Calculated properties

Mn2FeNi6 (space group C2/m); GGA-PBEsol; net spin moment 1.19 μB/atom
Co2PdGeSi2 (space group P4/mmm), at 12 GPa; optB86b-vdW; average volume per atom 11.7 Å3/atom
Ta5Ni (space group Cmmm); PET-OMat-S (machine-learned potential); Debye temperature from elastic constants 247.9 K
tantalum dioxide (space group P21/c); SevenNet-l3i5 (machine-learned potential); formation energy from the elements -2.60 eV per atom
Cr2FeGa (space group F-43m); GGA-PBEsol (remark: doubtful); frequency of the lowest Γ-point optical mode (negative values denote imaginary frequencies) 123.5 1/cm
Ti5ZnPb2 (space group I4/mmm), on the lattice of Ti5ZnGa2; r²SCAN; computed E_gap 0.00 eV
Ta5Cd2C3 (space group R-3m); r²SCAN; DOS within ~0.2 eV of E_F 0.390 states/eV per atom
PtTaS2Se2 (space group C2/m); TM; DOS within ~0.2 eV of E_F 0.582 states/eV per atom
CB4Cl6O (space group R3m); rVV10; computed E_gap 3.92 eV
Pb4CdTe5 (space group C2/m), at 4.5 GPa; HSE; computed lowest direct band-gap energy E_dir 1.233 eV
MnPt7 (space group Cmmm); PBEsol+DMFT; computed E_gap 0.00 eV
Ge3STe2 (space group Cm); HISS; average volume per atom 25.9 Å3/atom